Computed values

Crystal  Space group  System  Functional  Result  measured
NaAlTe2  R-3m  -  r2SCAN+rVV10  theoretical band gap 0.66 eV  -
SrSb3  Pm-3m  wavelength: 513, thickness: 10  r2SCAN+rVV10, for the best-conducting or the mean polarisation  lowest plasmon energy for the electric field along the most conductive direction or averaged over directions 14.51 eV  -
CsClF  I4/mmm  -  r2SCAN+rVV10  theoretical density 3.73 g cm⁻³; energy relative to competing phases -7 meV per atom; E$_{coh}$ 3.07 eV/atom  -
MgRh4Al3  P4/mmm  -  DFT (r2SCAN)  mean atomic volume 13.5 A^3/atom  -
YBr$_{2}$ (yttrium bromide)  I4/mmm  -  r2SCAN+rVV10  magnetization M 0.00 μB per atom  -
SrNiSb (strontium nickel antimonide)  P$\bar{6}$m2  compare: mixture  PBE against the same mixture  PBE energy relative to the mixture of competing phases 14 meV per atom  -
Ba3Nb10O20  P2/m  -  DFT (r2SCAN)  formation enthalpy -2.84 eV/atom  -
GaNaTe2  I-42d  -  r2SCAN+rVV10  mean atomic volume 32.9 A^3/atom  -
SrMg$_{2}$As$_{2}$ (strontium magnesium arsenide)  P$\bar{3}$m1  -  DD-r2SCANH with spin-orbit coupling  DD-r²SCANH direct–fundamental gap difference E$_{g}$,dir − E$_{g}$ 0.47 eV  -
BaO (barium oxide)  P6$_{3}$/mmc  -  r2SCAN, averaged at 300 K  mean hole effective mass m$_{h}$* 1.67 m_0  -
Bi$_{2}$WO$_{6}$ (bismuth tungsten oxide)  Fmm2  -  hybrid DFT (HSE06)  theoretical smallest direct gap 3.93 eV; theoretical density 9.07 g cm⁻³; energy relative to competing phases 10 meV per atom  Bi2WO6 (Pca21): density 9.5 g/cm³
Ti$_{4}$NbC$_{4}$N  C2/m  -  DFT (r2SCAN)  theoretical density 5.62 g cm⁻³; energy relative to competing phases 4 meV per atom; E$_{coh}$ 7.18 eV/atom; total density of states (TDOS) at E$_{F}$ 0.28 per eV per atom  -